Calculations on N interstitial at the asymmetric 70° (10 -6 -4 1)/(8 -6 -2 -9) grain boundary in hcp Ru (site at rank 67 of 130 in descending stability according to a machine-learned interatomic potential, solute atoms per area 0.99 nm⁻²) with GGA-PBEsol (remark: not checked against measurements) yield a segregation energy from its most stable site in bulk Ru (negative if bound) of -0.57 eV.